Simulation summary

When the gas-phase ion-pair formation e⁻ + Ta(OMe)3 → Ta(OMe)2⁺ + OCH3⁻ + e⁻ is calculated with PBE0-D3(BJ)//ωB97X-D3(BJ) (remark: not checked against measurements; a ground state's spin is unsure), the thermodynamic threshold (T = 0 K) is 9.72 eV.
We ran r²SCAN-D4//ωB97X-D3(BJ) on the reaction CHFCl(g) + e⁻ → CHCl⁺(g) + F(g) + 2e⁻ (remark: not checked against measurements) and found that its thermodynamic threshold (T = 0 K) is 14.07 eV.
When dissociative electron capture by gaseous RuH3 to give RuH2 + H⁻ is calculated with ωB97M-V//ωB97X-D3(BJ) (remark: not checked against measurements), the thermodynamic threshold (T = 0 K) is 1.74 eV.
When the gas-phase dissociative ionization e⁻ + iBu → CH3CH(CH)CH3 + H⁺ + 2 e⁻ (parent molecule: isobutyl radical) is calculated with ωB97M-V//ωB97X-D3(BJ) (remark: not checked against measurements), the thermodynamic threshold (T = 0 K) is 18.06 eV.
When the EI fragmentation Mo(CO)(NO) + e⁻ → [NO]⁺ + Mo(CO) + 2e⁻ (gas phase) is calculated with CCSD(T)//ωB97X-D3(BJ) (remark: not checked against measurements; some of this molecule's thresholds have a large triples correction; a ground state's spin is unsure; spin-contaminated), the thermodynamic threshold (T = 0 K) is 12.26 eV.
When the gas-phase ion-pair formation e⁻ + HfHCl → HfCl⁺ + H⁻ + e⁻ is calculated with ωB97M-V//ωB97X-D3(BJ) (remark: not checked against measurements; spin-contaminated), the thermodynamic threshold (T = 0 K) is 9.10 eV.
When the gas-phase dissociative electron attachment e⁻ + SnMe(OH) → Sn(OH)⁻ + CH3 is calculated with B2GP-PLYP-D3(BJ)//ωB97X-D3(BJ) (remark: not checked against measurements), the thermodynamic threshold (T = 0 K) is 1.63 eV.
When the gas-phase dissociative ionization e⁻ + RuCpCl → RuCp + Cl⁺ + 2 e⁻ is calculated with r²SCAN-D4//ωB97X-D3(BJ) (remark: not checked against measurements), the thermodynamic threshold (T = 0 K) is 18.12 eV.
When Ta(OH)(g) + e⁻ → Ta(g) + OH⁻(g) is calculated with ωB97M-V//ωB97X-D3(BJ) (remark: not checked against measurements; includes a large, rough spin-orbit shift; an atom's spin-orbit lowering may be too small), the thermodynamic threshold (T = 0 K) is 2.97 eV.
When the gas-phase dissociative ionization e⁻ + SnMe3Br → SnMe2Br + CH3⁺ + 2 e⁻ is calculated with r²SCAN-D4//ωB97X-D3(BJ) (remark: not checked against measurements), the thermodynamic threshold (T = 0 K) is 12.77 eV.
We ran B2GP-PLYP-D3(BJ)//ωB97X-D3(BJ) on the CF3CF⁻ + F dissociation channel of electron attachment to an isolated C2F5 molecule (parent molecule: pentafluoroethyl radical) (remark: not checked against measurements) and found that its thermodynamic threshold (T = 0 K) is 2.94 eV.
When the gas-phase dissociative electron attachment e⁻ + TiCl3(OEt) → TiCl3 + OEt⁻ is calculated with B2GP-PLYP-D3(BJ)//ωB97X-D3(BJ) (remark: not checked against measurements), the thermodynamic threshold (T = 0 K) is 2.71 eV.
We ran B2GP-PLYP-D3(BJ)//ωB97X-D3(BJ) on the gas-phase electron-impact dissociative ionization e + NiCl(NH2) → NiCl⁺ + NH2 + 2e (remark: not checked against measurements) and found that its thermodynamic threshold (T = 0 K) is 12.31 eV.
When the gas-phase dissociative electron attachment e⁻ + Ru(cod)(CO)3 → Ru(cod)(CO)2⁻ + CO (cod: 1,5-cyclooctadiene) is calculated with r²SCAN-D4//ωB97X-D3(BJ) (remark: not checked against measurements), the thermodynamic threshold (T = 0 K) is 0.30 eV.
We ran r²SCAN-D4//ωB97X-D3(BJ) on electron attachment to an isolated CF3SH molecule with dissociation into neutral CF3 and the SH⁻ anion (parent molecule: trifluoromethanethiol) (remark: not checked against measurements) and found that its thermodynamic threshold (T = 0 K) is 0.88 eV.
When allyl cation formation by electron impact in the gas phase (e + Cu(C3H5) → C3H5⁺ + Cu + 2e) is calculated with B2GP-PLYP-D3(BJ)//ωB97X-D3(BJ) (remark: not checked against measurements), the thermodynamic threshold (T = 0 K) is 9.82 eV.